We ran rSCAN on Ni and found that its magnetic moment is 0.7 Bohr magnetons per atom. When Ni (Fm-3m) is measured, the saturation moment per atom is 0.6 μB (bulk value).